Computed values

DFT (PBEsol) gives HfTi3N4 in P4/mmm a lattice constant a of 3.052 Å, a lattice constant c of 8.570 Å, a density of 7.864 g/cm³ and a mean distance to the nearest neighbour of 2.086 Å.

PET-OMAD-S (machine-learned potential) gives tetragonal Na$_4$AgTl$_3$ in P$\bar{4}$m2 a lowest optical phonon at the zone centre (negative if imaginary) of 26.08 cm⁻¹.

PET-OMAD-S (machine-learned potential) gives trigonal MgCd$_3$S$_2$Te$_2$ in P3m1 a shear modulus (Hill average) of 14.65 GPa, a Young's modulus (Hill average) of 39.87 GPa, an elastic constant C11 of 66.93 GPa, an elastic constant C12 of 39.70 GPa, an elastic constant C13 of 34.95 GPa and an elastic constant C33 of 77.01 GPa.

When Lu2Ti2O7 (Fd-3m) at ambient pressure is measured, a = 10.011 Å and the density is 7290 kg/m³. DFT (PBEsol) predicts that pyrochlore lutetium titanate (under 4 GPa pressure) has a lattice constant a of 9.911 Å, a density of 7.609 g/cm³, a mean distance to the nearest neighbour of 1.993 Å, a shortest distance from Ti to its first shell of neighbours of 1.936 Å, a longest distance from Ti to its first shell of neighbours of 1.936 Å and a change in volume of -1.958 %.

DFT (PBEsol) predicts that tetragonal molybdenum monoboride (uniaxially strained by +3% along [100], zero transverse strain) has a density of states within about 0.2 eV of the Fermi level of 0.354 states/eV per atom, an energy relative to the unstrained cell of 15.29 meV/atom and a uniaxial stress, positive in tension of 15.56 GPa.

As measured, W (Im-3m) has a bulk modulus of 311 GPa (bcc). LAK predicts that tungsten has a bulk modulus of 306 GPa.

PBE+D3 gives Al3NPAs in P3m1 (+1.5% uniaxial strain along [0001]) a theoretical band gap of 0.00 eV.

r2SCAN+rVV10 predicts that tetragonal Fe$_7$Co$_4$Ni$_3$ in P4/mmm (under 4 GPa pressure) has a net magnetic moment of 2.15 μB per atom.